At the r2SCAN level, Zr4CN3 (space group Pm) (in the unit cell of Nb4CN3) shows a calculated band gap of 0.00 eV.
At the PBEsol level, PbSrS2 (space group P4/mmm) shows a calculated band gap of 0.77 eV.
According to HSE06, cadmoselite (cadmium(II) selenide) (+2.25% [1-100]/[0001] shear strain) has a calculated band gap of 1.55 eV. Experiment gives unstrained CdSe (P63mc) a band gap of 1.8 eV (295 K).
According to HISS, CdSnS2 (space group R-3m) (on the lattice of PbSnS2) has a calculated band gap of 1.19 eV.
At the HSE06 level, ScAlN2 (space group C2/m) shows a calculated band gap of 1.91 eV.
At the HISS level, Ga3InN3As (space group Cm) (biaxial ε∥ = +3%, (010) plane) shows a calculated band gap of 0.00 eV.
At the WC level, CrB-type yttrium monosilicide (biaxial ε∥ = +3%, (100) plane) shows a calculated band gap of 0.00 eV. Experiment gives unstrained YSi (Cmcm) a band gap of 0 eV (metallic, no gap).
At the B1WC level, Zn3Pb3SeTe5 (space group P3m1) (under 1.5 GPa) shows a calculated band gap of 0.67 eV.